DFT results

InP₃O₉ (space group Cc, #9)
functional: r²SCAN
remark: signs depend on the cell's orientation
piezoelectric stress coefficient (e11): 0.09 C/m²
piezoelectric stress coefficient (e12): 0.13 C/m²
piezoelectric stress coefficient (e13): 0.12 C/m²
piezoelectric stress coefficient (e15): 0.04 C/m²
piezoelectric stress coefficient (e24): -0.17 C/m²
piezoelectric stress coefficient (e26): -0.05 C/m²

Ba3Te2Se (space group Immm), holes
functional: HSE06 with spin–orbit coupling
Seebeck coefficient at 600 K (doping 1e+18 per cm³): 586 μV/K
Seebeck coefficient at 600 K (doping 1e+19 per cm³): 391 μV/K
Seebeck coefficient at 600 K (doping 1e+20 per cm³): 212 μV/K
Seebeck coefficient at 600 K (doping 1e+21 per cm³): 85 μV/K